Computed values

ScNi2 [Fd-3m], +1% uniaxial strain along [001]; PET-OMAD-S (machine-learned potential); strain energy: 0.570 meV atom⁻¹; σ (uniaxial, tension positive): 1.390 GPa